First-principles data

formula, space group, system, theory, remark, result
reaction Ti(CH3CH(CH3)O)3* → Ti(CH3CH(CH3)O)2* + CH3CH(CH3)O* on Si-terminated C49-TiSi2(021) (axes a < c < b), -, -, rev-vdW-DF2, -, Ti-O distance in the transition state (breaking bond) 2.94 Å; magnitude of the transition state's imaginary frequency (rigid slab) 113 cm-1; net Bader charge on the adsorbate in the transition state -0.55 e; zero-point correction to the forward barrier 0.00 eV
dissociation step C2(a) → 2 C(a) on Al3Sc(111) with an outermost layer of Al and Sc atoms, -, -, RPBE//rev-vdW-DF2, not checked against measurements; the surface itself rearranges; an adsorbed atom has sunk below the surface, reaction energy (each species adsorbed separately) -0.26 eV
"β-Si3N4(0001) (6.0 NH2/nm², 6.0 NH/nm²)", -, "surface N atom (bonded to 2 H and Si, and to Hf of the adsorbate; donating an H bond to N; level with the adsorbate-free surface's top heavy atom; one of 3 alike) beside the adsorbed product of the step N-H* + HfBr4 → N-HfBr3* + HBr, adsorbate coverage of 0.67 per nm²", PBEsol ΔSCF on r2SCAN+rVV10 geometries, "its lab check passed, but had no case like this; the product may have lower forms", "core-level N 1s binding energy (from the vacuum level of the adsorbate-free surface, calibrated to one measured line) 402.19 eV; core-level N 1s binding-energy shift (relative to the substrate's own line) 1.64 eV"
SnCl2⁻ + H dissociation channel of electron attachment to an isolated SnHCl2 molecule, -, -, PBE0-D3(BJ)//ωB97X-D3(BJ), not checked against measurements, thermochemical threshold energy at 0 K -0.59 eV
the gas-phase reaction Sc(NHMe)3 → ScH(NHMe)2 + HN=CH2, -, -, PBE0-D3(BJ), not checked against measurements, reaction enthalpy at 298 K 222.0 kJ/mol; reaction entropy at 298 K and 1 bar 154 J/(mol K)
splitting of a free C2F5I molecule into neutral CF3CFI and F fragments, -, parent molecule: pentafluoroiodoethane, PBE0-D3(BJ)//ωB97X-D3(BJ), not checked against measurements, bond dissociation energy at 0 K 4.70 eV
gas-phase reaction ScCp3 + NH3 → ScCp2(NH2) + CpH, -, -, ωB97M-V//PBE0-D3(BJ), not checked against measurements, reaction enthalpy at 298 K 16.3 kJ/mol; Gibbs energy of reaction at 298 K and 1 bar 1 kJ/mol; Gibbs energy of reaction at 500 K and 1 bar -9 kJ/mol; Gibbs energy of reaction at 700 K and 1 bar -19 kJ/mol
decomposition of surface-bound O3 to surface-bound O2 and O on Ru(0001) already carrying 9.8 O adatoms per nm², -, in-plane cell area 1.02 nm², harmonic transition-state theory on optB88-vdW//rev-vdW-DF2, the same calculation in rev-vdW-DF2 missed its lab check on clean surfaces' barriers; an adsorbed state may be short-lived; it may split as it lands; no saddle was found on the path, log10 of the forward rate constant in s⁻¹ (200 °C) 13.0; log10 of the forward rate constant in s⁻¹ (300 °C) 13.1; log10 of the forward rate constant in s⁻¹ (400 °C) 13.1
Hf0.5Zr0.5O2 with the monoclinic P21/c structure and 6.25% cationic substitution by Ti, -, "in-plane lattice fixed to the polar phase's (001) plane at -3% biaxial strain, most stable orientation of this phase, one Hf15Zr15Ti2O64 special quasirandom structure", r2SCAN+rVV10, -, mean Born effective charge of Ti 5.20 e; mean Born effective charge of Hf 5.23 e; mean Born effective charge of Zr 5.30 e; mean Born effective charge of O -2.63 e
a-In–Ga–Zn–O with cation ratio In:Ga:Zn = 1:1:2, -, "Zn atom (bonded to 4 O; 2.40 Å from the defect) at interstitial H (charge +1; as a hydroxyl; nearest metals Zn at 2.4 Å, Zn at 2.6 Å, Zn at 2.9 Å, In at 2.9 Å and In at 3.4 Å)", r2SCAN meta-GGA, such values missed their lab check; a learned potential made the glass, quadrupole coupling C_Q of ⁶⁷Zn 23.1 MHz; field-gradient asymmetry η 0.56
BaTiO3, P4mm, "tetragonal perovskite structure, in shear on (010) along [001], other stresses relaxed", r2SCAN meta-GGA, "in r2SCAN the structure is unstable, or nearly so, even before it's strained", strain energy (at 12.2% shear strain) 49.4 meV/atom; strain energy (at 14% shear strain) 63.4 meV/atom; strain energy (at 14.8% shear strain) 69.8 meV/atom; strain energy (at 15.8% shear strain) 77.9 meV/atom; strain energy (at 17.5% shear strain) 92.5 meV/atom
a-GaZnO (Ga:Zn = 2:1), -, "O atom (bonded to 3 Ga; to 2 Ga and 1 Zn without the defect; 1.63 Å from the defect) at an O vacancy (charge +2; the missing O was bonded to 3 Ga; nearest metals Ga at 2.0 Å, Ga at 2.2 Å, Ga at 2.4 Å, Zn at 3.1 Å and Ga at 3.1 Å)", LAK on r2SCAN geometries, such values missed their lab check; a learned potential made the glass, quadrupole coupling C_Q of ¹⁷O 6.11 MHz
Pca2_1 ZrO2 (110) slab in vacuum (10 cation layers), -, "polar axis: c, adsorbates: none", one-shot HSE06 on r2SCAN+rVV10 orbitals and geometries, this method missed its lab check; the k-mesh can miss a band edge, "ionisation energy (from the bulk band edge, mean of both faces) 6.85 eV"
amorphous In-Ga-Zn oxide (In:Ga:Zn = 1:3:6), -, "O atom (bonded to 1 In, 2 Ga and 1 Zn; 2.43 Å from the defect) at an O vacancy (charge 0; the missing O was bonded to 2 In, 1 Ga and 1 Zn; nearest metals Zn at 1.8 Å, In at 1.8 Å, Ga at 2.3 Å, In at 2.6 Å and Zn at 3.3 Å)", LAK on r2SCAN geometries, such values missed their lab check; a learned potential made the glass; it may ionize in a larger cell, quadrupole coupling C_Q of ¹⁷O -2.67 MHz
monoclinic indium gallium zinc oxide, "P2/m, monoclinic", "Sn–Li defect pair (SnGa–LiZn), Ga and Zn ordered in rows, charge 0, atom: Li with 5 O at 1.92 to 2.47 Å, part of the defect", PBEsol ΔSCF on r2SCAN geometries, "such values missed their lab check, which had only other elements", core-level Li 1s binding-energy shift (relative to Li on Zn's site at charge -1) 0.49 eV
interstitial F in amorphous In-Ga-Zn oxide (In:Ga:Zn = 1:4:1), -, "at a site where it rests at charge -1 as a fluoride ion, with F bonded to Ga at 1.95 Å, In at 2.33 Å, In at 2.38 Å, Fermi level at the conduction band minimum, against ½F2", HSE06 (relaxed in HSE06), a learned potential made the glass; not checked against measurements; one site in one model, formation energy (charge -1) -3.76 eV
layered hexagonal Al0.75Sc0.25N (layers constrained to be planar) co-doped with 8.33% Zn on the cation sublattice and 8.33% O on the anion sublattice, -, "σ = 0, single SQS configuration, Al32Sc12Zn4N44O4", HSE06 on r2SCAN+rVV10 geometries, not checked against measurements, highest filled level relative to the wurtzite phase's (aligned at the anions) 0.95 eV; lowest empty level relative to the wurtzite phase's (aligned at the anions) -0.40 eV
elementary step Ti(CH3)Cl3* + H* ⟶ TiCl3* + CH4* on Al-terminated γ-phase TiAl(110), -, -, harmonic transition-state theory on r2SCAN+rVV10//rev-vdW-DF2, the same calculation in rev-vdW-DF2 missed its lab check on barriers; the energy of spin polarization is rev-vdW-DF2's; a much lower path may exist; the slab's lower magnetic state isn't used, "log10 of the backward rate constant in s⁻¹ (300 °C, per site at unit coverages) 0.6"
amorphous silicon oxycarbide with 9% C and no H (modelled as Si42C10O64), -, "one Kr atom, at one cell's bottleneck, in a ring of 7 Si and 7 O atoms, centred 2.28 Å from the nearest atom of the undisturbed glass, closest contact Kr to O 2.65 Å", rev-vdW-DF2 on r2SCAN+rVV10 geometries, not checked against measurements; the glass is a bond-switching model, "barrier to permeation (highest point of the easiest path through the glass, relative to the free gas) 1.64 eV; barrier to diffusion (highest point of the easiest path through the glass, relative to the lowest site) 1.97 eV"
"substrate-free HfO2 film 6 cation layers thick, cut parallel to the (001) plane of the monoclinic P21/c crystal", -, surface peroxide formed by adding 2 O to each face of the 26 Å² cell, HSE06 on r2SCAN+rVV10 geometries, not checked against measurements; the k-mesh can miss a band edge, ionisation energy (mean of both faces) 8.59 eV; electron affinity (mean of both faces) 3.86 eV; calculated band gap (counting any surface states) 4.73 eV
amorphous In-Ga-Zn oxide (In:Ga:Zn = 2:2:1), -, "Ga atom (bonded to 4 O; 2.38 Å from the defect) at interstitial H (charge +1; as a hydroxyl; nearest metals Ga at 2.4 Å, In at 2.5 Å, Ga at 2.5 Å, Zn at 2.6 Å and Ga at 2.9 Å)", LAK on r2SCAN geometries, such values missed their lab check; a learned potential made the glass, quadrupole coupling C_Q of ⁷¹Ga -11.1 MHz
"hydroxylated α-Al2O3(0001), with 15.3 bridging OH per nm²", -, "C atom (in C8H11O2Si; bonded to H and 2 C; one of 5 alike) of the adsorbed product of the step O-H* + SiPh(OMe)3 → O-SiPh(OMe)2* + MeOH, coverage 0.73 per nm²", PBEsol ΔSCF on r2SCAN+rVV10 geometries, not checked against measurements; the product may have lower forms, "core-level C 1s binding-energy shift (relative to C bonded to H and 2 C in gaseous SiPh(OMe)3, 1.39 and 1.40 Å from its heavy neighbours) -0.74 eV"
gaseous NbI3, -, name: niobium triiodide, PBE0-D3(BJ)//ωB97X-D3(BJ), "not checked against measurements; probably a little low, as the bonds to iodine come out too short", vertical electron affinity 2.27 eV; anion vertical detachment energy 2.66 eV
gaseous Zr(SH), -, name: (sulfanyl)zirconium, ωB97X-D3(BJ), a ground state's spin is unsure; the neutral has a lower form, harmonic wavenumber (mode 1 of 3 in ascending order) 359 cm-1; harmonic wavenumber (mode 2 of 3 in ascending order) 472 cm-1; harmonic wavenumber (mode 3 of 3 in ascending order) 2687 cm-1